compound & symmetry & case & theory & mean outward shift of the defect site's first shell of neighbours [Å] & largest shift of a host atom [Å] \\
\hline
Ta3Mo5 & R3m & neutral Ta-on-Mo antisite (site 1 of 5), 32-atom cell & r²SCAN & 0.023 & 0.035 \\
LuPt$_2$Si$_2$ & P4/nmm & neutral platinum monovacancy (V$_{Pt}$) (5-fold site), 30 atoms/cell & r²SCAN & -0.272 & 0.305 \\
VCoSi & R-3m & neutral silicon on the cobalt site (Si$_{Co}$) (next to 2 Si and 6 V), 24 atoms/cell & r²SCAN & 0.011 & 0.094 \\
ordered GaP$_{0.375}$As$_{0.625}$ & P2 & neutral phosphorus on the arsenic site (P$_{As}$) (site 2 of 3), 32 atoms/cell & r²SCAN & -0.063 & 0.066 \\
Sr$_2$Lu$_2$CP$_2$ & P-6m2 & neutral carbon on the phosphorus site (C$_{P}$), (0001) biaxial strain ε = -0.75% (indexed on the ordered crystal's axes), 28 atoms per cell & GGA-PBEsol & -0.040 & 0.172 \\
FeCo$_3$ & R-3m & neutral iron monovacancy (V$_{Fe}$), 36 atoms/cell & GGA-PBEsol & -0.039 & 0.056 \\
TiSi$_2$NbC$_4$ & P3m1 & neutral niobium on the titanium site (Nb$_{Ti}$), 32 atoms/cell & r²SCAN & 0.015 & 0.032 \\
Pd$_9$Au$_2$Ag & P4/mmm & neutral gold monovacancy (V$_{Au}$), 24 atoms/cell & r²SCAN & -0.051 & 0.083 \\
Na2H4AlO4Cl & P4/nmm & neutral Cl vacancy, 48-atom cell & r²SCAN & -0.015 & 0.077 \\
Ti$_2$Nb$_4$CN$_5$ & P1 & neutral titanium monovacancy (V$_{Ti}$) (next to 6 N), 36 atoms/cell & r²SCAN & 0.074 & 0.184 \\
MgLaPt4Al2 & R-3m & neutral La-on-Mg antisite, 32-atom cell & r²SCAN & 0.172 & 0.196 \\
PbTi$_2$O$_5$ & Pmmn & neutral lead monovacancy (V$_{Pb}$), 32 atoms/cell & HSE & 0.122 & 0.478 \\
Li$_2$TlAlSe$_4$ & I-4 & neutral selenium monovacancy (V$_{Se}$), 32 atoms/cell & r²SCAN & 0.070 & 0.868 \\
ordered Cd$_{0.2}$Zn$_{0.8}$Se$_{0.2}$Te$_{0.8}$ & Cm & neutral tellurium monovacancy (V$_{Te}$) (site 2 of 4), 30 atoms/cell & GGA-PBEsol & -0.418 & 0.710 \\
ScRhIn$_5$ & P4/mmm & neutral indium on the scandium site (In$_{Sc}$), 28 atoms/cell & r²SCAN & 0.019 & 0.076 \\
MgLa$_2$Al & P4/mmm & neutral magnesium on the aluminum site (Mg$_{Al}$), 32 atoms/cell & r²SCAN & 0.077 & 0.079 \\
ordered In$_{0.375}$Ga$_{0.375}$Al$_{0.25}$As & R3m & neutral indium on the gallium site (In$_{Ga}$) (site 1 of 3), 64 atoms/cell & r²SCAN & 0.123 & 0.167 \\
ordered Ga$_{0.375}$Al$_{0.625}$P & R3m & neutral aluminum on the phosphorus site (Al$_{P}$) (site 7 of 8), 48 atoms/cell & r²SCAN & 0.144 & 0.164 \\
ordered Ga$_{3.5}$Al$_{0.5}$N$_3$P & Cm & neutral aluminum on the gallium site (Al$_{Ga}$) (site 6 of 7), 32 atoms/cell & r²SCAN & -0.031 & 0.041 \\
Ca2PtPd3Ga4 & P-4m2 & neutral Ca-on-Pd antisite (5-fold site), 30-atom cell & GGA-PBEsol & 0.399 & 0.558 \\
Zr$_{10}$In$_3$Bi$_3$ & P-62m & neutral zirconium on the bismuth site (Zr$_{Bi}$), 32 atoms/cell & r²SCAN & -0.041 & 0.228 \\
YBiO$_2$I$_2$ & P4mm & neutral iodine on the bismuth site (I$_{Bi}$), 24 atoms/cell & r²SCAN+D3(BJ) & 0.226 & 0.226 \\
Zr$_3$CuAl$_3$Ge$_2$ & P-62m & neutral aluminum monovacancy (V$_{Al}$), 27 atoms/cell & r²SCAN & -0.031 & 0.092 \\
V$_2$WTa$_2$C$_5$ & R3m & neutral carbon monovacancy (v$_{C}$) (site 3 of 5), 40 atoms/cell & r²SCAN & 0.067 & 0.116 \\
Ga$_3$PAsSb & P3m1 & neutral arsenic monovacancy (V$_{As}$) (site 1 of 2), 36 atoms/cell & r²SCAN & -0.327 & 0.372 \\
Mn$_2$CoAl$_3$ & P4/mmm & neutral cobalt on the manganese site (Co$_{Mn}$), 24 atoms/cell & r²SCAN & -0.006 & 0.017 \\
TaWSSe$_3$ & P-3m1 & neutral sulfur monovacancy (V$_{S}$), 36 atoms/cell & r²SCAN+rVV10 & 0.011 & 0.108 \\
filled skutterudite ThRu$_4$P$_{12}$ & - & neutral phosphorus monovacancy (V$_{P}$), 34 atoms/cell & r²SCAN & 0.033 & 0.175 \\
CaCo$_3$B$_2$ & P6/mmm & neutral boron monovacancy (V$_{B}$), 36 atoms/cell & r²SCAN & 0.037 & 0.084 \\
MgZn$_2$S$_2$Se & P3m1 & neutral zinc monovacancy (V$_{Zn}$) (site 2 of 4), 48 atoms/cell & r²SCAN & -0.019 & 0.263 \\
BaIr$_2$GaSn & P4/nmm & neutral tin on the iridium site (Sn$_{Ir}$) (4-fold site), 30 atoms/cell & r²SCAN & 0.193 & 0.231 \\
NbNi$_7$ & P-6m2 & neutral nickel monovacancy (V$_{Ni}$) (site 1 of 3), 24 atoms/cell & r²SCAN & -0.013 & 0.020 \\